We ran transition-state theory on HSE06-D3(BJ)//r²SCAN+rVV10 on the reaction Si-H* + MoOCl4 → Si-MoOCl3* + HCl (ligand exchange on a hydrogen-ended surface) on Si(100)-(2×1), with one H on each dimer atom (1.18 nm² cell) (remark: not checked against measurements; a higher saddle may lie on the way; its electronic state is in doubt; the path was followed in a higher electronic state) and found that its log10 of the reaction rate per free site in s⁻¹ from the gas at 1 Torr and 100 °C is 0.6, its log10 of the reaction rate per free site in s⁻¹ from the gas at 1 Torr and 200 °C is 0.6, its log10 of the reaction rate per free site in s⁻¹ from the gas at 1 Torr and 300 °C is 0.7 and its log10 of the reaction rate per free site in s⁻¹ from the gas at 1 Torr and 400 °C is 0.8.
When the etch step (*O)3Si(OH) + HCl(g) → (*O)2SiCl(OH) + *OH (HCl breaking the Si-O back bond) on amorphous SiO2 with 1.4 free OH per nm² (at the Si that starts bonded to O at 1.62, O at 1.64, O at 1.64 and O at 1.66 Å, whose 1.66 Å bond breaks, 1.45 nm² cell) is calculated with transition-state theory on r²SCAN+rVV10 (remark: this method missed its lab check on barriers; one patch of a glass that a learned potential made; one site of one small amorphous model; other bonds change too; the surface is metastable, as it has a lower form), the log10 of the reaction rate per free site in s⁻¹ from the gas phase at 1 Torr and 25 °C is -11.2, the log10 of the reaction rate per free site in s⁻¹ from the gas phase at 1 Torr and 250 °C is -5.5, the log10 of the reaction rate per free site in s⁻¹ from the gas phase at 1 Torr and 600 °C is -2.5, the base-10 logarithm of the first-order rate constant in s⁻¹ for reaction of the adsorbed reactant at 25 °C is -8.8, the base-10 logarithm of the first-order rate constant in s⁻¹ for reaction of the adsorbed reactant at 250 °C is 0.1 and the base-10 logarithm of the first-order rate constant in s⁻¹ for reaction of the adsorbed reactant at 600 °C is 4.9.
When the etch step Cl2(g) → Cl (on the site's neighbour Ge and the site's own Ge) + Cl (on the site's own Ge), with the surface's Ge-Ge parted (the first reaction of Cl2 near the Ge-Si back bond of (*Ge)(*Si)GeCl2; once the site has reacted with 1 Cl2) on Cl-terminated Si0.5Ge0.5(100)-(2×1) with one Cl per dimer atom (at a site with one Ge that starts bonded to Cl at 2.18, Cl at 2.27, Si at 2.44 and Ge at 2.52 Å, 1.22 nm² cell) is calculated with transition-state theory on rev-vdW-DF2//r²SCAN+rVV10 (remark: r2SCAN+rVV10 missed its lab check on barriers; another bond may react more easily; includes the strain of a crowded layer; one random arrangement of the alloy), the log10 of the reaction rate per free site in s⁻¹ from the gas phase at 1 Torr and 25 °C is -2.7, the log10 of the reaction rate per free site in s⁻¹ from the gas phase at 1 Torr and 250 °C is -0.6, the log10 of the reaction rate per free site in s⁻¹ from the gas phase at 1 Torr and 600 °C is 0.7, the base-10 logarithm of the first-order rate constant in s⁻¹ for reaction of the adsorbed reactant at 25 °C is 3.8 and the base-10 logarithm of the first-order rate constant in s⁻¹ for reaction of the adsorbed reactant at 250 °C is 7.2.